DFT results

formula & symmetry & case & theory & remark & result \\
\hline
fluorite-type cobalt disilicide & - & point defect Mn_Co & RPBE & not checked against measurements & isotropic principal value of the elastic dipole (positive if it expands the crystal) 4.1 eV \\
MgO & Fm-3m & Cr on Mg's site, in its lowest form at each charge & HSE06 hybrid DFT & the supercell may bias an open shell's anisotropy; not checked against measurements & isotropic principal value of the elastic dipole (positive if it expands the crystal) (charge +1, Fermi level at the valence band top) -1.0 eV \\
zinc-blende Si0.5Ge0.5 & F-43m & interstitial vanadium atom, ordered alloy, at the energy minimum of the migration path & HSE06 hybrid DFT & not checked against measurements & isotropic principal value of the elastic dipole (positive if it expands the crystal) (charge +2, Fermi level at the valence band top) 5.8 eV \\
rock-salt TiC & Fm-3m & Zn on Ti's site & DFT (PBEsol) & not checked against measurements & isotropic principal value of the elastic dipole (positive if it expands the crystal) 2.9 eV \\
B2 nickel monoaluminide & Pm-3m & point defect Pd_Ni & RPBE & not checked against measurements & isotropic principal value of the elastic dipole (positive if it expands the crystal) 5.0 eV \\
diamond cubic silicon & Fd-3m & point defect Co_Si, lowest-energy configuration for each charge state & HSEsol & - & isotropic principal value of the elastic dipole (positive if it expands the crystal) (charge -2, Fermi level at the valence band top) -1.1 eV \\
aluminum & Fm-3m & point defect Cr_Al & DFT (PBEsol) & this method missed its lab check & isotropic principal value of the elastic dipole (positive if it expands the crystal) -4.5 eV \\
NiSi2 & Fm-3m & Ru on Ni's site & RPBE & not checked against measurements & isotropic principal value of the elastic dipole (positive if it expands the crystal) 2.4 eV \\
Cu & Fm-3m & interstitial F, in the lowest form on its migration path & DFT (PBEsol) & this method missed its lab check & isotropic principal value of the elastic dipole (positive if it expands the crystal) 16.5 eV \\
Mo & Im-3m & vacancy of Mo & DFT (PBEsol) & this method missed its lab check & isotropic principal value of the elastic dipole (positive if it expands the crystal) -10.4 eV \\
c-boron arsenide & - & point defect As_B, lowest-energy configuration for each charge state & r2SCAN meta-GGA & not checked against measurements & isotropic principal value of the elastic dipole (positive if it expands the crystal) (charge 0) 16.0 eV \\
face-centered cubic gold & - & point defect B_i, in the most stable geometry along its diffusion pathway & DFT (PBEsol) & this method missed its lab check & isotropic principal value of the elastic dipole (positive if it expands the crystal) 10.5 eV \\
Ni & Fm-3m & Ir on Ni's site & DFT (PBEsol) & the same calculation in RPBE missed its lab check & isotropic principal value of the elastic dipole (positive if it expands the crystal) 6.8 eV \\
zinc-blende AlAs & F-43m & Ge on Al's site, in its lowest form at each charge & DD-r²SCAN & not checked against measurements & isotropic principal value of the elastic dipole (positive if it expands the crystal) (charge 0) 2.5 eV \\
zinc-blende gallium arsenide & F-43m & point defect Al_i, in the most stable geometry along its diffusion pathway & DFT (PBEsol) & the same calculation in r2SCAN missed its lab check & isotropic principal value of the elastic dipole (positive if it expands the crystal) (charge +3, Fermi level at the valence band top) 11.4 eV \\
bcc tantalum & - & point defect Sc_Ta & RPBE & the same calculation in PBEsol missed its lab check & isotropic principal value of the elastic dipole (positive if it expands the crystal) 4.4 eV \\
alpha-germanium & - & point defect Ta_i, in the most stable geometry along its diffusion pathway & HSE06 hybrid DFT & the same calculation in r2SCAN missed its lab check & isotropic principal value of the elastic dipole (positive if it expands the crystal) (charge +2, Fermi level at the valence band top) 7.8 eV \\
diamond (carbon) & - & point defect In_C, lowest-energy configuration for each charge state & HSE06 hybrid DFT & - & isotropic principal value of the elastic dipole (positive if it expands the crystal) (charge -1, Fermi level at the valence band top) 47.8 eV \\
β-silicon carbide & - & point defect O_C, lowest-energy configuration for each charge state & HSE06 hybrid DFT & not checked against measurements & isotropic principal value of the elastic dipole (positive if it expands the crystal) (charge +1, Fermi level at the valence band top) -1.6 eV \\
zinc-blende GaP & F-43m & interstitial Ga, in its lowest form at each charge & DD-r²SCAN & not checked against measurements & isotropic principal value of the elastic dipole (positive if it expands the crystal) (charge +1, Fermi level at the valence band top) 10.7 eV \\
fcc iridium & - & point defect Fe_Ir & r2SCAN meta-GGA & the same calculation in PBEsol missed its lab check & isotropic principal value of the elastic dipole (positive if it expands the crystal) -3.4 eV \\
B2 ruthenium aluminide & Pm-3m & point defect Li_Ru & r2SCAN meta-GGA & not checked against measurements & isotropic principal value of the elastic dipole (positive if it expands the crystal) 2.3 eV \\
zinc-blende indium phosphide & - & point defect C_P, lowest-energy configuration for each charge state & HSE06 hybrid DFT & - & isotropic principal value of the elastic dipole (positive if it expands the crystal) (charge -1, Fermi level at the valence band top) -9.7 eV \\
fcc rhodium & - & point defect Cr_Rh & DFT (PBEsol) & this method missed its lab check & isotropic principal value of the elastic dipole (positive if it expands the crystal) -3.7 eV \\